We ran r2SCAN on a-In-Ga-O (In:Ga = 1:1) containing an H_i defect (charge state +1, H forms a hydroxyl on an O with one Ga (1.90 Å) and two In neighbours (2.28, 2.56 Å), nearest other O 1.96 Å from H) (remark: a learned potential made the glass; this method's wavenumbers just missed their lab check) and found that its harmonic O–H bond-stretching wavenumber is 3496 1/cm, its bond length d(O-H) is 0.979 Å and its H Bader charge is 0.61 e.
When a-Ga-Zn-O (Ga:Zn = 2:1) containing an H_i defect (-1 charge, hydroxyl H on an O linked to Zn at 1.95, 2.04, 2.08 Å, next O at 1.71 Å from H) is calculated with r2SCAN (remark: a learned potential made the glass; this method's wavenumbers just missed their lab check), the harmonic O–H bond-stretching wavenumber is 3140 1/cm, the bond length d(O-H) is 0.995 Å and the H Bader charge is 0.63 e.
When interstitial H in amorphous InGaZnO4 of low density (5.24 g/cm³) (charge -1, as a hydroxyl whose O is bonded to Ga at 1.89 Å, In at 2.31 Å, with the next O 2.34 Å from H) is calculated with r2SCAN (remark: a learned potential made the glass; this method's wavenumbers just missed their lab check), the harmonic O–H bond-stretching wavenumber is 3597 1/cm, the bond length d(O-H) is 0.975 Å and the H Bader charge is 0.63 e.
We ran r2SCAN on a-Ga-Zn-O (Ga:Zn = 1:1) containing an H_i defect (+1 charge, hydroxyl H on an O linked to Zn at 2.04, 2.08, 2.15 Å, next O at 2.01 Å from H) (remark: a learned potential made the glass; this method's wavenumbers just missed their lab check) and found that its harmonic O–H bond-stretching wavenumber is 3444 1/cm, its bond length d(O-H) is 0.983 Å and its H Bader charge is 0.61 e.
We ran r2SCAN on a-In-Ga-O (In:Ga = 3:1) containing an H_i defect (+1 charge, hydroxyl H on an O linked to In at 2.18, 2.25, 2.29 Å, next O at 1.71 Å from H) (remark: a learned potential made the glass; this method's wavenumbers just missed their lab check) and found that its harmonic O–H bond-stretching wavenumber is 2928 1/cm, its bond length d(O-H) is 1.007 Å and its H Bader charge is 0.62 e.
When interstitial H in amorphous In-Ga oxide (In:Ga = 2:1) (charge +1, as a hydroxyl whose O is bonded to In at 2.23 Å, In at 2.26 Å, with the next O 2.19 Å from H) is calculated with r2SCAN (remark: a learned potential made the glass; this method's wavenumbers just missed their lab check), the harmonic O–H bond-stretching wavenumber is 3657 1/cm, the bond length d(O-H) is 0.971 Å and the H Bader charge is 0.57 e.
When H_i defect in amorphous In-Ga-Zn oxide, cation ratio In:Ga:Zn = 2:1:1 (q = -1, hydroxyl with O–Ga = 1.91 Å and O–Zn = 2.15 Å, next O at 1.73 Å from H) is calculated with r2SCAN (remark: a learned potential made the glass; this method's wavenumbers just missed their lab check), the harmonic O–H bond-stretching wavenumber is 3404 1/cm, the bond length d(O-H) is 0.977 Å and the H Bader charge is 0.59 e.
When H_i defect in amorphous In-Ga-Zn oxide, cation ratio In:Ga:Zn = 1:3:6 (q = -1, hydroxyl site: O coordinated by Zn (2.04 Å), Zn (2.05 Å), Ga (2.11 Å), next O 2.01 Å away from H) is calculated with r2SCAN (remark: a learned potential made the glass; this method's wavenumbers just missed their lab check), the harmonic O–H bond-stretching wavenumber is 3570 1/cm, the bond length d(O-H) is 0.974 Å and the H Bader charge is 0.60 e.
We ran r2SCAN on H_i defect in amorphous In-Ga-Zn oxide, cation ratio In:Ga:Zn = 1:1:4 (q = -1, hydroxyl with O–Zn = 1.94 Å and O–In = 2.06 Å, next O at 1.5 Å from H) (remark: a learned potential made the glass; this method's wavenumbers just missed their lab check) and found that its harmonic O–H bond-stretching wavenumber is 2694 1/cm, its bond length d(O-H) is 1.015 Å and its H Bader charge is 0.62 e.
We ran r2SCAN on H_i defect in amorphous In-Ga-Zn oxide, cation ratio In:Ga:Zn = 3:2:1 (q = -1, hydroxyl with O–Ga = 1.92 Å and O–In = 2.21 Å, next O at 2.44 Å from H) (remark: a learned potential made the glass; this method's wavenumbers just missed their lab check) and found that its harmonic O–H bond-stretching wavenumber is 3709 1/cm, its bond length d(O-H) is 0.968 Å and its H Bader charge is 0.59 e.
When a-Ga-Zn-O (Ga:Zn = 5:1) containing an H_i defect (q = -1, O–H group with O–Ga = 1.91, 1.95 Å and H···O = 1.55 Å to the next O) is calculated with r2SCAN (remark: a learned potential made the glass; this method's wavenumbers just missed their lab check), the harmonic O–H bond-stretching wavenumber is 2851 1/cm, the bond length d(O-H) is 1.007 Å and the H Bader charge is 0.63 e.
When interstitial H in amorphous In-Ga-Zn oxide (In:Ga:Zn = 4:2:3) (charge +1, as a hydroxyl whose O is bonded to Zn at 2.02 Å, In at 2.29 Å, Zn at 2.32 Å, with the next O 2.3 Å from H) is calculated with r2SCAN (remark: a learned potential made the glass; this method's wavenumbers just missed their lab check), the harmonic O–H bond-stretching wavenumber is 3674 1/cm, the bond length d(O-H) is 0.970 Å and the H Bader charge is 0.55 e.
When interstitial H in amorphous In-Ga-Zn oxide (In:Ga:Zn = 1:2:1) (charge -1, as a hydroxyl whose O is bonded to Zn at 2.02 Å, In at 2.22 Å, In at 2.28 Å, with the next O 1.75 Å from H) is calculated with r2SCAN (remark: a learned potential made the glass; this method's wavenumbers just missed their lab check), the harmonic O–H bond-stretching wavenumber is 3245 1/cm, the bond length d(O-H) is 0.989 Å and the H Bader charge is 0.61 e.
When a-In-Zn-O (In:Zn = 1:3) containing an H_i defect (q = -1, hydroxyl site: O coordinated by Zn (1.94 Å), Zn (2.07 Å), In (2.38 Å), next O 2.82 Å away from H) is calculated with r2SCAN (remark: a learned potential made the glass; this method's wavenumbers just missed their lab check), the harmonic O–H bond-stretching wavenumber is 3504 1/cm, the bond length d(O-H) is 0.973 Å and the H Bader charge is 0.53 e.
When H_i defect in amorphous In-Ga-Zn oxide, cation ratio In:Ga:Zn = 2:2:1 (q = +1, hydroxyl with O–Zn = 2.02 Å and O–In = 2.12 Å, next O at 1.95 Å from H) is calculated with r2SCAN (remark: a learned potential made the glass; this method's wavenumbers just missed their lab check), the harmonic O–H bond-stretching wavenumber is 3490 1/cm, the bond length d(O-H) is 0.978 Å and the H Bader charge is 0.59 e.
We ran r2SCAN on H_i defect in amorphous In-Ga-Zn oxide, cation ratio In:Ga:Zn = 3:1:2 (q = -1, O–H group with O–Zn = 1.89, 1.97 Å and H···O = 2.3 Å to the next O) (remark: a learned potential made the glass; this method's wavenumbers just missed their lab check) and found that its harmonic O–H bond-stretching wavenumber is 3706 1/cm, its bond length d(O-H) is 0.968 Å and its H Bader charge is 0.60 e.
We ran r2SCAN on interstitial H in amorphous In-Ga oxide (In:Ga = 1:2) (charge +1, as a hydroxyl whose O is bonded to Ga at 1.92 Å, In at 2.13 Å, with the next O 2.05 Å from H) (remark: a learned potential made the glass; this method's wavenumbers just missed their lab check) and found that its harmonic O–H bond-stretching wavenumber is 3540 1/cm, its bond length d(O-H) is 0.976 Å and its H Bader charge is 0.62 e.
We ran r2SCAN on interstitial H in amorphous In-Ga-Sn-Zn oxide (In:Ga:Sn:Zn = 2:1:1:2) (+1 charge, hydroxyl H on an O linked to Zn at 2.00, 2.10, 2.18 Å, next O at 1.8 Å from H) (remark: a learned potential made the glass; this method's wavenumbers just missed their lab check) and found that its harmonic O–H bond-stretching wavenumber is 3288 1/cm, its bond length d(O-H) is 0.988 Å and its H Bader charge is 0.61 e.
When H_i defect in amorphous In-Ga-Zn oxide, cation ratio In:Ga:Zn = 1:4:1 (q = +1, O–H group with O–Ga = 1.94, 1.95 Å and H···O = 1.97 Å to the next O) is calculated with r2SCAN (remark: a learned potential made the glass; this method's wavenumbers just missed their lab check), the harmonic O–H bond-stretching wavenumber is 3667 1/cm, the bond length d(O-H) is 0.969 Å and the H Bader charge is 0.62 e.
We ran r2SCAN on interstitial H in amorphous Ga-Zn oxide (Ga:Zn = 1:2) (charge +1, as a hydroxyl whose O is bonded to Zn at 2.01 Å, Zn at 2.04 Å, Zn at 2.05 Å, with the next O 2.42 Å from H) (remark: a learned potential made the glass; this method's wavenumbers just missed their lab check) and found that its harmonic O–H bond-stretching wavenumber is 3706 1/cm, its bond length d(O-H) is 0.969 Å and its H Bader charge is 0.59 e.
When a-In-Zn-O (In:Zn = 1:2) containing an H_i defect (-1 charge, hydroxyl H on an O linked to Zn at 2.04, 2.06, 2.10 Å, next O at 2.38 Å from H) is calculated with r2SCAN (remark: a learned potential made the glass; this method's wavenumbers just missed their lab check), the harmonic O–H bond-stretching wavenumber is 3650 1/cm, the bond length d(O-H) is 0.970 Å and the H Bader charge is 0.56 e.
We ran r2SCAN on H_i defect in amorphous In-Ga-Zn oxide, cation ratio In:Ga:Zn = 5:1:6 (q = +1, hydroxyl site: O coordinated by Zn (2.04 Å), Zn (2.22 Å), In (2.52 Å), next O 2.2 Å away from H) (remark: a learned potential made the glass; this method's wavenumbers just missed their lab check) and found that its harmonic O–H bond-stretching wavenumber is 3670 1/cm, its bond length d(O-H) is 0.970 Å and its H Bader charge is 0.56 e.
When H_i defect in amorphous In-Ga-Zn oxide, cation ratio In:Ga:Zn = 2:1:3 (+1 charge, hydroxyl H on an O linked to Zn at 2.01, 2.02, 2.04 Å, next O at 1.95 Å from H) is calculated with r2SCAN (remark: a learned potential made the glass; this method's wavenumbers just missed their lab check), the harmonic O–H bond-stretching wavenumber is 3458 1/cm, the bond length d(O-H) is 0.979 Å and the H Bader charge is 0.61 e.
When interstitial H in amorphous In-Ga-Zn oxide (In:Ga:Zn = 1:1:2) (charge +1, as a hydroxyl whose O is bonded to Zn at 1.90 Å, Zn at 2.06 Å, In at 2.32 Å, with the next O 1.65 Å from H) is calculated with r2SCAN (remark: a learned potential made the glass; this method's wavenumbers just missed their lab check), the harmonic O–H bond-stretching wavenumber is 2891 1/cm, the bond length d(O-H) is 1.008 Å and the H Bader charge is 0.64 e.